Calculated properties

PBEsol on HSE06 geometries run on theta-Al2O3 (space group C2/m), Hf on Al's site next to Hf on Al's site, charge +1, spin 1/2, on the Al site with 6 O at a mean 1.93 Å and the Al site with 6 O at a mean 1.93 Å, about Cs symmetry, nucleus: Al with 4 O at 1.74 to 1.78 Å, 3.25 Å from the atom with the most spin, mean of 2 alike finished: aluminum-27 nuclear quadrupole coupling eQV_zz/h = 4.86 MHz, net spin within the atom's Voronoi cell = 0.003 electrons
hybrid DFT (HSE06) run on wurtzite aluminum nitride (space group No. 186), Ca-Ca pair (Ca(Al)–Ca(Al)), charge 0, spin 1, about C1 symmetry, nucleus: Al with 4 N at 1.85 to 1.90 Å, 3.45 Å from the atom with the most spin finished: aluminum-27 nuclear quadrupole coupling eQV_zz/h = 6.37 MHz, asymmetry parameter η = 0.86, net spin within the atom's Voronoi cell = -0.007 electrons, net s-electron spin within the atom's projector augmented-wave sphere = -0.003 electrons, p-projected spin magnetization within the atom's PAW sphere = -0.006 electrons, atomic d spin population ρd (PAW sphere) = 0.003 electrons